Simulation summary

At the r²SCAN level, tetragonal Ag8Cr (space group I4/mmm, no. 139) shows an ε1 at 633 nm of -16 and an imaginary part of the relative permittivity at 633 nm of 7.1. According to r²SCAN, orthorhombic InRh2 (space group Pnma, no. 62) has an ε1 at 633 nm of -12 and an imaginary part of the relative permittivity at 633 nm of 22. According to r²SCAN, Ni2InGa (space group P63/mmc) has an ε1 at 633 nm of 2.9 and an imaginary part of the relative permittivity at 633 nm of 15. At the r²SCAN level, tetragonal IrLa2CaSr (space group P4/mmm, no. 123) shows an ε1 at 633 nm of 0.34 and an imaginary part of the relative permittivity at 633 nm of 16. According to r²SCAN, trigonal ZrHfC (space group P3m1, no. 156) has an ε1 at 633 nm of 1.4 and an imaginary part of the relative permittivity at 633 nm of 14. At the r²SCAN level, Li2PdH2 (space group I4/mmm) shows an ε1 at 633 nm of -6.0 and an imaginary part of the relative permittivity at 633 nm of 3.2. At the r²SCAN level, trigonal Al3Ga2Zn4 (space group P3m1, no. 156) shows an ε1 at 633 nm of -54 and an imaginary part of the relative permittivity at 633 nm of 15. At the r²SCAN level, orthorhombic Au4Y3Ge4 (space group Immm, no. 71) shows an ε1 at 633 nm of 9.6 and an imaginary part of the relative permittivity at 633 nm of 21. At the r²SCAN level, monoclinic RhNi (space group C2/m, no. 12) shows an ε1 at 633 nm of -19 and an imaginary part of the relative permittivity at 633 nm of 30. According to r²SCAN, Pd8Ag2Al (space group C2/m) has an ε1 at 633 nm of -9.6 and an imaginary part of the relative permittivity at 633 nm of 20. At the r²SCAN level, tetragonal NbTi3 (space group I4/mmm, no. 139) shows an ε1 at 633 nm of -1.3 and an imaginary part of the relative permittivity at 633 nm of 18. According to r²SCAN, orthorhombic GaInMg (space group Amm2, no. 38) has an ε1 at 633 nm of -37 and an imaginary part of the relative permittivity at 633 nm of 19. According to r²SCAN, orthorhombic GaScGe (space group Cmcm, no. 63) has an ε1 at 633 nm of -2.5 and an imaginary part of the relative permittivity at 633 nm of 22. According to r²SCAN, hexagonal Sn2Ga3PdCa3 (space group P-62m, no. 189) has an ε1 at 633 nm of -2.2 and an imaginary part of the relative permittivity at 633 nm of 25. According to r²SCAN, ScPtGaGe (space group Cmc21) has an ε1 at 633 nm of 3.6 and an imaginary part of the relative permittivity at 633 nm of 21. According to r²SCAN, cubic CuNiTiMg (space group F-43m, no. 216) has an ε1 at 633 nm of 2.9 and an imaginary part of the relative permittivity at 633 nm of 20.